{"formula": "orthorhombic Ca1 O3 Pd1", "sg": "Cmcm", "xc": "DFT-r2SCAN", "elastic stiffness constant C44 [GPa]": 76.5, "elastic stiffness constant C55 [GPa]": 59.3, "elastic stiffness constant C66 [GPa]": 98.4}
{"formula": "hexagonal Co1 Sc1 Ti1", "sg": "P-62m", "xc": "DFT-r2SCAN", "elastic stiffness constant C11 [GPa]": 155, "elastic stiffness constant C12 [GPa]": 119, "elastic stiffness constant C13 [GPa]": 87.6, "elastic stiffness constant C33 [GPa]": 162, "elastic stiffness constant C44 [GPa]": 37.3}
{"formula": "tetragonal Fe2 Pt1 Rh5", "sg": "I4/mmm", "xc": "DFT-r2SCAN", "elastic stiffness constant C11 [GPa]": 435, "elastic stiffness constant C12 [GPa]": 111, "elastic stiffness constant C13 [GPa]": 196, "elastic stiffness constant C33 [GPa]": 355, "elastic stiffness constant C44 [GPa]": 172, "elastic stiffness constant C66 [GPa]": 86.3}
{"formula": "orthorhombic Ca2 Ga4 Pt5", "sg": "Fmmm", "xc": "DFT-r2SCAN", "elastic stiffness constant C11 [GPa]": 237, "elastic stiffness constant C12 [GPa]": 66.2, "elastic stiffness constant C13 [GPa]": 95.1, "elastic stiffness constant C22 [GPa]": 158, "elastic stiffness constant C23 [GPa]": 83.8, "elastic stiffness constant C33 [GPa]": 219}
{"formula": "monoclinic B2 Na1 O5 Sc1", "sg": "P2_1/c", "xc": "DFT-r2SCAN", "elastic stiffness constant C46 [GPa]": 11.3}
{"formula": "Sr2Cu4Ge3Sb", "sg": "P-4m2", "xc": "DFT-r2SCAN", "elastic stiffness constant C11 [GPa]": 122, "elastic stiffness constant C12 [GPa]": 46.5, "elastic stiffness constant C13 [GPa]": 57.6, "elastic stiffness constant C33 [GPa]": 121, "elastic stiffness constant C44 [GPa]": 37.3, "elastic stiffness constant C66 [GPa]": 38.3}
{"formula": "Y4RuAl12", "sg": "Im-3m", "xc": "DFT-r2SCAN", "elastic stiffness constant C11 [GPa]": 167, "elastic stiffness constant C12 [GPa]": 51.5, "elastic stiffness constant C44 [GPa]": 60.2}
{"formula": "triclinic Ag2 Ba1 S1 Se3 Si1", "sg": "P1", "xc": "r2SCAN+rVV10", "elastic stiffness constant C44 [GPa]": 17.1, "elastic stiffness constant C55 [GPa]": 16.8, "elastic stiffness constant C66 [GPa]": 20.5, "elastic stiffness constant C14 [GPa]": -5.1, "elastic stiffness constant C15 [GPa]": 7.6, "elastic stiffness constant C16 [GPa]": -8.4}
{"formula": "orthorhombic Co1 Hf1 Zr1", "sg": "Ima2", "xc": "DFT-r2SCAN", "elastic stiffness constant C44 [GPa]": 43.6, "elastic stiffness constant C55 [GPa]": 36.2, "elastic stiffness constant C66 [GPa]": 35.8}
{"formula": "monoclinic Eu2 O11 Te4", "sg": "C2/c", "xc": "DFT-r2SCAN", "elastic stiffness constant C44 [GPa]": 33.7, "elastic stiffness constant C55 [GPa]": 42.2, "elastic stiffness constant C66 [GPa]": 46.2, "elastic stiffness constant C15 [GPa]": -12.6, "elastic stiffness constant C25 [GPa]": -8.3, "elastic stiffness constant C35 [GPa]": -18.5}
{"formula": "Ca2Ag3AuAl4", "sg": "P-4m2", "xc": "DFT-r2SCAN", "elastic stiffness constant C11 [GPa]": 107, "elastic stiffness constant C12 [GPa]": 39.5, "elastic stiffness constant C13 [GPa]": 66.0, "elastic stiffness constant C33 [GPa]": 102, "elastic stiffness constant C44 [GPa]": 28.5, "elastic stiffness constant C66 [GPa]": 24.5}
{"formula": "Mg10FeO11", "sg": "P-1", "xc": "r2SCAN+U", "elastic stiffness constant C24 [GPa]": 3.4, "elastic stiffness constant C25 [GPa]": -8.5, "elastic stiffness constant C26 [GPa]": 16.4, "elastic stiffness constant C34 [GPa]": 1.6, "elastic stiffness constant C35 [GPa]": 17.1, "elastic stiffness constant C36 [GPa]": -4.7}
{"formula": "NbNiP2", "sg": "Pnma", "xc": "DFT-r2SCAN", "elastic stiffness constant C44 [GPa]": 118, "elastic stiffness constant C55 [GPa]": 86.2, "elastic stiffness constant C66 [GPa]": 138}
{"formula": "monoclinic Ge1 O4 Sr2", "sg": "P2_1/m", "xc": "DFT-r2SCAN", "elastic stiffness constant C46 [GPa]": -11.7}
{"formula": "TaNb2B4", "sg": "Immm", "xc": "DFT-r2SCAN", "elastic stiffness constant C11 [GPa]": 579, "elastic stiffness constant C12 [GPa]": 171, "elastic stiffness constant C13 [GPa]": 140, "elastic stiffness constant C22 [GPa]": 508, "elastic stiffness constant C23 [GPa]": 172, "elastic stiffness constant C33 [GPa]": 569}
{"formula": "monoclinic Ga1 Sn1 Sr2", "sg": "P2_1/m", "xc": "DFT-r2SCAN", "elastic stiffness constant C44 [GPa]": 32.1, "elastic stiffness constant C55 [GPa]": 21.9, "elastic stiffness constant C66 [GPa]": 26.9, "elastic stiffness constant C15 [GPa]": -2.3, "elastic stiffness constant C25 [GPa]": 0.8, "elastic stiffness constant C35 [GPa]": 0.8}
{"formula": "InGeF3", "sg": "P21/m", "xc": "r2SCAN+rVV10", "elastic stiffness constant C11 [GPa]": 30.6, "elastic stiffness constant C12 [GPa]": 16.3, "elastic stiffness constant C13 [GPa]": 6.4, "elastic stiffness constant C22 [GPa]": 34.4, "elastic stiffness constant C23 [GPa]": 4.5, "elastic stiffness constant C33 [GPa]": 27.1}
{"formula": "Co2Ni8Zn", "sg": "C2/m", "xc": "DFT-r2SCAN", "elastic stiffness constant C11 [GPa]": 356, "elastic stiffness constant C12 [GPa]": 166, "elastic stiffness constant C13 [GPa]": 104, "elastic stiffness constant C22 [GPa]": 271, "elastic stiffness constant C23 [GPa]": 174, "elastic stiffness constant C33 [GPa]": 358}
{"formula": "monoclinic Mo1 O6 W1 Zn2", "sg": "P2_1/c", "xc": "r2SCAN+U", "elastic stiffness constant C46 [GPa]": 8.0}
{"formula": "triclinic CoOs(NH3)6(SCN)6", "sg": "P-1", "xc": "r2SCAN+rVV10", "elastic stiffness constant C11 [GPa]": 37.2, "elastic stiffness constant C12 [GPa]": 16.1, "elastic stiffness constant C13 [GPa]": 15.8, "elastic stiffness constant C22 [GPa]": 35.9, "elastic stiffness constant C23 [GPa]": 16.4, "elastic stiffness constant C33 [GPa]": 29.6}
{"formula": "Pr3Zn11", "sg": "Immm", "xc": "DFT-r2SCAN", "elastic stiffness constant C11 [GPa]": 151, "elastic stiffness constant C12 [GPa]": 57.9, "elastic stiffness constant C13 [GPa]": 28.9, "elastic stiffness constant C22 [GPa]": 110, "elastic stiffness constant C23 [GPa]": 61.8, "elastic stiffness constant C33 [GPa]": 128}
{"formula": "DyMoB4", "sg": "Pbam", "xc": "DFT-r2SCAN", "elastic stiffness constant C44 [GPa]": 214, "elastic stiffness constant C55 [GPa]": 211, "elastic stiffness constant C66 [GPa]": 217}
{"formula": "monoclinic Ca2 Ir1 O6 Zn1", "sg": "C2/m", "xc": "DFT-r2SCAN", "elastic stiffness constant C46 [GPa]": -2.1}
{"formula": "Hf6BP2", "sg": "P-62m", "xc": "DFT-r2SCAN", "elastic stiffness constant C11 [GPa]": 297, "elastic stiffness constant C12 [GPa]": 89.0, "elastic stiffness constant C13 [GPa]": 104, "elastic stiffness constant C33 [GPa]": 262, "elastic stiffness constant C44 [GPa]": 122}